Crystal	Symmetry	Case	Theory	Remark	Result	observed
CoNiGeSi	Pm	2 + 2 superlattice	MACE-MPA-0 (machine-learned potential)	-	modulus of rigidity (Hill average) 70.89 GPa; modulus of elasticity (Hill average) 185.0 GPa	-
Fe4Co2AgAu	Pmmm	1 + 1 superlattice	PET-OMat-S (machine-learned potential)	-	average volume per atom 13.3 A^3/atom	-
CrSe2 (chromium diselenide)	-	2D slab, two layers, turned 180°, Se over Se	HSE06	-	computed E_gap 0.00 eV	-
ordered InAl0.5Ga0.5O3	R3	2 + 2 superlattice	PW91	doubtful: it includes the strain energy of another functional's geometry	formation enthalpy -1.97 eV/atom	-
TiNbRu2	P4/mmm	-	PBEsol	-	average volume per atom 14.7 A^3/atom	-
Cs2TlInCl6	Fm-3m	1 + 1 superlattice	PBE	-	average volume per atom 35.7 A^3/atom	-
ordered W0.5Mo0.5SeS	P-6m2	2 + 2 superlattice	PBE+D3(BJ)	-	average volume per atom 18.5 A^3/atom	-
GaBP2O8	P-4	2 + 2 superlattice	PBEsol	-	ρ 3.012 g/cc; average nearest-neighbor distance ⟨d_NN⟩ 1.535 Å; length of lattice vector a 4.525 Å; cell length c 14.57 Å; avg. distance from Ga to its 4 NNs 1.819 Å; avg. distance from B to its 4 NNs 1.476 Å	-
Cd2MgZnS2Se2	P3m1	1 + 1 superlattice	PBE0@PBE	-	computed E_gap 3.15 eV	-
beta-Mg3As2	P-3m1	-	MACE-MPA-0 (machine-learned potential)	-	formation enthalpy -0.59 eV/atom	Mg3As2 (phase not stated): formation enthalpy -440 kJ/mol (298 K, Knudsen effusion mass spectrometry)
HfZrCN	P-6m2	2 + 2 superlattice	PBE	-	average volume per atom 12.4 A^3/atom	-
ScNbRuFe	P4mm	-	SevenNet-l3i5 (machine-learned potential)	-	elastic stiffness constant C44 37.55 GPa; frequency of the highest optical mode at Γ in the computed cell 268.7 cm^-1	-